Calculated properties

Compound	Symmetry	Theory	Largest long-lived d-shell local moment in the paramagnetic state [Bohr magnetons]	max. d-shell μ_inst [Bohr magnetons]	Quasiparticle mass enhancement
LiCoN	Pmn2₁	PBEsol+DMFT	0.238	1.564	1.448